Simulation summary

CuCd4Se5 [I-4m2]
functional: r²SCAN+rVV10
incompressibility: 57 GPa

SrAuIn3 [I4mm], neutral Sr vacancy
functional: r2SCAN meta-GGA
vacancy-induced change in total magnetic moment: 0.00 μB

orthorhombic Y2Mo3O12 [Pbcn]
functional: HSE06 hybrid DFT
theoretical energy gap: 5.5 eV
measured: Y2Mo3O12 (phase not stated): optical gap = 4.1 eV (undoped, sol-gel sample, absorbs water, optical absorption)

Ga$_{3}$Zn$_{9}$Mo$_{2}$ [P$\bar{3}$m1]
functional: r²SCAN+rVV10
G: 61 GPa
E: 156 GPa